Computed values

* RuIr (space group P4/mmm): WC DOS within ~0.2 eV of E_F 0.931 states/eV per atom, ⟨v_F⟩ 6.689 10⁵ m/s
* Ir2NiSi6(100) surface (space group I4/mmm), 3.9 Å film: vdW-DF-cx (remark: doubtful) DOS within ~0.2 eV of E_F 0.445 states/eV per atom
* aluminium (Al) (space group R-3m), (10-11) face, 5.8 Å film: WC DOS within ~0.2 eV of E_F 0.274 states/eV per atom
* Cu2ZnPbS4(100) surface (space group I-4), 11.1 Å film: revPBE+D3(BJ) DOS within ~0.2 eV of E_F 0.504 states/eV per atom